Calculated properties

We ran r²SCANh on In8V7O28(PO4) in Cmm2 and found that its formation energy from the elements is -2.28 eV/atom. We ran r²SCAN+rVV10 on PbYBi10OSe8 in Cm and found that its formation energy from the elements is -0.60 eV/atom. When SrMgGe in Pnma is calculated with r²SCANh, the formation energy from the elements is -0.64 eV/atom. When BeSiN2 in Pca2_1 is calculated with r2SCAN meta-GGA, the formation energy from the elements is -1.36 eV/atom. We ran r2SCAN meta-GGA on ZrMoC2 in P6_3/mmc and found that its formation energy from the elements is -0.59 eV/atom. We ran r2SCAN meta-GGA on TaOsIr2 in P4/mmm and found that its formation energy from the elements is -0.56 eV/atom. When Th3Ir4Si4 in Immm is calculated with r2SCAN meta-GGA, the formation energy from the elements is -1.16 eV/atom. When Pd in P-62m is calculated with GGA-PBEsol, the formation energy from the elements is 0.05 eV/atom. When V2Mo3Te10 in C2/m is calculated with r²SCAN+D4, the formation energy from the elements is -0.32 eV/atom. We ran r2SCAN meta-GGA on Y6Mg6N4Se7Br2F2 in C2/m and found that its formation energy from the elements is -1.99 eV/atom. When Ba3Hf2O6(O2) in C2/m is calculated with HSE06 hybrid DFT, the formation energy from the elements is -3.05 eV/atom. We ran r²SCAN+rVV10 on Si7C7H4 in Amm2 and found that its formation energy from the elements is -0.25 eV/atom. We ran r2SCAN meta-GGA on CaIrO3 in P2_1/c and found that its formation energy from the elements is -1.77 eV/atom. We ran r2SCAN meta-GGA on Li7ScHf2N6 in P-31m and found that its formation energy from the elements is -1.19 eV/atom. We ran r²SCAN+rVV10 on AsTeS2 in P1 and found that its formation energy from the elements is -0.04 eV/atom. We ran r²SCAN+rVV10 on Sc6PbB10Bi in P3m1 and found that its formation energy from the elements is -0.78 eV/atom.